triclinic C8H8O2Te2 (space group P-1, no. 2), +1% (001) biaxial strain by r²SCAN+D3(BJ)-ATM -> strain energy 0.163 meV per atom, average in-plane normal stress (+ tensile, − compressive) 0.214 GPa
chlorothiazide (C7H6ClN3O4S2) (space group P1, no. 1), +1.5% biaxial (001) strain at constant perpendicular cell length by r²SCAN+D3(BJ) -> strain energy 0.452 meV per atom, average in-plane normal stress (+ tensile, − compressive) 0.527 GPa
orthorhombic LaAuO2 (space group Pnnm, no. 58), +1% (010) biaxial strain by optB88-vdW -> strain energy 1.812 meV per atom, average in-plane normal stress (+ tensile, − compressive) 1.610 GPa
trigonal Ni2Ag2In5Bi (space group P3m1, no. 156), -1.5% (0001) biaxial strain by HSE06 (remark: doubtful) -> strain energy 2.860 meV per atom
orthorhombic Sr2Si3 (space group Cmcm, no. 63), -2.4% (001) biaxial strain by PBEsol -> strain energy 8.035 meV per atom, average in-plane normal stress (+ tensile, − compressive) -2.301 GPa
C15 ZrCo2 (space group Fd-3m), +1% biaxial strain in the (001) plane by EAM (force field) -> strain energy 1.764 meV per atom, average in-plane normal stress (+ tensile, − compressive) 2.008 GPa
monoclinic CHN5O3 (space group Cc, no. 9), -2.4% strain along [001], no Poisson relaxation by rVV10 -> strain energy 0.596 meV per atom, tension-positive uniaxial stress -0.763 GPa
trigonal Ta3MoN2 (space group P3m1, no. 156), -1.5% (0001) biaxial strain by PET-MAD-S 1.6 (machine-learned potential) -> strain energy 6.320 meV per atom, average in-plane normal stress (+ tensile, − compressive) -5.164 GPa